{"formula": "Ga2CuAuO4", "sg": "#187", "xc": "DFT (r2SCAN)", "frequency of the lowest Γ-point optical mode (negative values denote imaginary frequencies) [cm^-1]": 50.50}
{"formula": "InSc2Y3N6", "sg": "#12", "case": "+3.6% uniaxial strain along [010], other dimensions held", "xc": "DFT-PBEsol", "frequency of the lowest Γ-point optical mode (negative values denote imaginary frequencies) [cm^-1]": -158.6}
{"formula": "AgW4", "sg": "#87", "xc": "EAM (force field)", "frequency of the lowest Γ-point optical mode (negative values denote imaginary frequencies) [cm^-1]": 121.8}
{"formula": "Y2ZnIn", "sg": "P4/mmm", "case": "+2.4% uniaxial strain along [001], other dimensions held", "xc": "DFT (r2SCAN)", "frequency of the lowest Γ-point optical mode (negative values denote imaginary frequencies) [cm^-1]": 97.63}
{"formula": "AgBC4N4", "sg": "#215", "case": "-3% uniaxial strain along [001]", "xc": "DFT (r2SCAN)", "frequency of the lowest Γ-point optical mode (negative values denote imaginary frequencies) [cm^-1]": 35.15, "mean high-frequency relative permittivity": 2.440, "zero-frequency electronic refractive index (directional average)": 1.562, "birefringence Δn (n_e − n_o)": -0.018}
{"formula": "TlOsOCl4", "sg": "#12", "xc": "r²SCAN+rVV10", "frequency of the lowest Γ-point optical mode (negative values denote imaginary frequencies) [cm^-1]": 44.65}
{"formula": "TiAs", "sg": "#187", "case": "-3% biaxial strain in the (0001) plane", "xc": "HSE12s", "frequency of the lowest Γ-point optical mode (negative values denote imaginary frequencies) [cm^-1]": 258.3}
{"formula": "CsCl-type GaCo", "case": "+3% biaxial strain in the (111) plane", "xc": "DFT-PBEsol", "frequency of the lowest Γ-point optical mode (negative values denote imaginary frequencies) [cm^-1]": 200.3}